First-principles data

rhombohedral Al4 Cd1 S1 Sb4 (R3m); r²SCAN; net moment: 0.00 μB per atom
rhombohedral Al2 Ca1 O7 Sb2 (R-3); HSE06; net moment: 0.00 μB per atom
CaB2C6 (Cmmm); r2SCAN+rVV10; net moment: 0.00 μB per atom
tetragonal B1 Cd2 Cu1 O4 (I-42m); HSE06; net moment: 0.00 μB per atom
GdFeO3-type TbGaO<sub>3</sub>; r2SCAN+U (remark: 4f moments left out); net moment: 0.00 μB per atom
CuHg2InSe4 (I-42m); r2SCAN+rVV10; net moment: 0.00 μB per atom
orthorhombic PbZnVO<sub>4</sub>(OH) (lead zinc vanadate hydroxide) (P2<sub>1</sub>2<sub>1</sub>2<sub>1</sub>); r2SCAN+U; net moment: 0.00 μB per atom
trigonal Ti<sub>6</sub>Pb<sub>2</sub>O (titanium lead oxide) (P-3m1); r²SCAN (remark: the magnetic order is undecided); net moment: 0.00 μB per atom